DFT results

1. MnLiSe₂ (No. 122): DFT (r2SCAN) highest magnetic moment on any atom 3.84 Bohr magnetons, μ_0M_s 0.49 T, magnitude of the spin polarisation P at the Fermi energy 100 %, energy change from FM to the most stable non-FM ordering 80 meV per magnetic atom
2. BiCoO₅As (No. 2): r2SCAN+U highest magnetic moment on any atom 2.61 Bohr magnetons, μ_0M_s 0.00 T, energy change from FM to the most stable non-FM ordering -2 meV per magnetic atom
3. GaGd₃S₆ (No. 58): DFT (PBE) highest magnetic moment on any atom 6.90 Bohr magnetons, μ_0M_s 0.38 T, energy change from FM to the most stable non-FM ordering -4 meV per magnetic atom
4. FeCoBi₂O₆ (No. 99): hybrid DFT (HSE06) highest magnetic moment on any atom 3.74 Bohr magnetons, μ_0M_s 0.09 T, energy change from FM to the most stable non-FM ordering -116 meV per magnetic atom